| formula | symmetry | case | functional | remark | result |
|---|---|---|---|---|---|
| MgFeO2 | R-3m | (0001)-plane biaxial strain: +1.6% | PET-OMat-S (machine-learned potential) | - | E(ε) − E(0) 4.580 meV/atom; mean in-plane normal stress in the tension-positive convention 4.519 GPa |
| Hg5Se4Te | I-4m2 | under uniaxial strain of -2% in the [001] direction | Stillinger-Weber (force field) | - | E(ε) − E(0) 1.290 meV/atom; uniaxial stress σ (positive in tension) -0.699 GPa |
| W3MoGeSi7 | I4mm | +3% biaxial strain in the (110) plane | SevenNet-0 (machine-learned potential) | - | E(ε) − E(0) 20.75 meV/atom; mean in-plane normal stress in the tension-positive convention 7.707 GPa |
| SnPb3Se4 | Cmmm | -0.75% biaxial strain in the (001) plane | DFT-PBE | - | E(ε) − E(0) 0.965 meV/atom; mean in-plane normal stress in the tension-positive convention -0.654 GPa |
| Pd2SnGe | Pmn21 | under uniaxial strain of -3% in the [100] direction | DFT-r2SCAN | doubtful | E(ε) − E(0) 2.850 meV/atom |
| RhNi2Cu2Al5 | Cm | +4.5% shear strain between [001] and [010] | PET-OMat-S (machine-learned potential) | - | E(ε) − E(0) 5.095 meV/atom; shearing stress 2.608 GPa |
| Rh5B4 | P63/mmc | (10-10)-plane biaxial strain: +1.2% | PET-MAD-S 1.6 (machine-learned potential) | - | E(ε) − E(0) 2.753 meV/atom; mean in-plane normal stress in the tension-positive convention 3.485 GPa |
| Mg2Pt3O8 | R-3m | biaxially strained by +3% in the (10-10) plane, cell otherwise fixed | MACE-MPA-0 (machine-learned potential) | - | E(ε) − E(0) 17.15 meV/atom; mean in-plane normal stress in the tension-positive convention 7.162 GPa |
| In2TeSe | - | atomically thin sheet, both in-plane lattice constants changed by +2.25% | PET-OMat-S (machine-learned potential) | - | E(ε) − E(0) 6.934 meV/atom; average in-plane stress σ_2D (+ tensile, − compressive) 1.198 N/m |
| WZ gallium(III) arsenide | - | under +2.25% shear between [11-20] and [1-100] | rSCAN | - | E(ε) − E(0) 1.726 meV/atom; shearing stress 1.068 GPa |
| TaNbP2 | Imm2 | biaxially strained by -3% in the (010) plane, cell otherwise fixed | DFT-PBEsol | - | E(ε) − E(0) 44.45 meV/atom; mean in-plane normal stress in the tension-positive convention -15.87 GPa |
| Zr2VWSe8 | - | atomically thin sheet, both in-plane lattice constants changed by +2.4% | MACE-MPA-0 (machine-learned potential) | not the ground state | E(ε) − E(0) 9.112 meV/atom; average in-plane stress σ_2D (+ tensile, − compressive) 1.516 N/m |
| NaBaHfBiO6 | F-43m | under uniaxial strain of -0.75% in the [110] direction | DFT-PBE | - | E(ε) − E(0) 0.542 meV/atom; uniaxial stress σ (positive in tension) -1.432 GPa |
| Fe7Ni | C2/m | under uniaxial strain of +0.8% in the [100] direction | PET-OMat-S (machine-learned potential) | - | E(ε) − E(0) 0.569 meV/atom; uniaxial stress σ (positive in tension) 1.960 GPa |
| MoPb2 | P6422 | under uniaxial strain of -1.5% in the [1-100] direction | DFT-PBE | - | E(ε) − E(0) 1.484 meV/atom; uniaxial stress σ (positive in tension) -1.468 GPa |
| NaAgSe | P4/nmm | (001)-plane biaxial strain: +0.75% | MACE-MPA-0 (machine-learned potential) | - | E(ε) − E(0) 0.386 meV/atom; mean in-plane normal stress in the tension-positive convention 0.356 GPa |
| rock-salt SiC | Fm-3m | +2% biaxial strain in the (001) plane | GFN1-xTB (tight binding) | - | E(ε) − E(0) 10.56 meV/atom; mean in-plane normal stress in the tension-positive convention 8.701 GPa |
| TiBiFe2O6 | R3 | under uniaxial strain of -1.6% in the [0001] direction | MACE-MPA-0 (machine-learned potential) | - | E(ε) − E(0) 1.059 meV/atom; uniaxial stress σ (positive in tension) -1.735 GPa |
| TiSiO4 (titanium orthosilicate) | Cmmm | (001)-plane biaxial strain: +1.5% | rigid-ion Morse (force field) | - | E(ε) − E(0) 5.487 meV/atom; mean in-plane normal stress in the tension-positive convention 5.967 GPa |
| WMo3N4 | P-6m2 | under uniaxial strain of +1% in the [1-100] direction | SevenNet-0 (machine-learned potential) | - | E(ε) − E(0) 0.856 meV/atom; uniaxial stress σ (positive in tension) 2.662 GPa |
| hexagonal diamond silicon | - | (10-10)-plane biaxial strain: -0.5% | DFT-PBEsol | - | E(ε) − E(0) 0.682 meV/atom; mean in-plane normal stress in the tension-positive convention -1.081 GPa |
| Ta3CN2 | Amm2 | (010)-plane biaxial strain: +1.5% | DFT-PBEsol | - | E(ε) − E(0) 9.705 meV/atom; mean in-plane normal stress in the tension-positive convention 8.912 GPa |
| Ba6GeN2Te | P-6m2 | biaxially strained by +1% in the (0001) plane, cell otherwise fixed | DFT-PBE | - | E(ε) − E(0) 1.216 meV/atom; mean in-plane normal stress in the tension-positive convention 0.598 GPa |
| TaSiC2 | P3m1 | -1.5% uniaxial strain along [11-20] | PET-OMat-S (machine-learned potential) | - | E(ε) − E(0) 2.519 meV/atom; uniaxial stress σ (positive in tension) -4.571 GPa |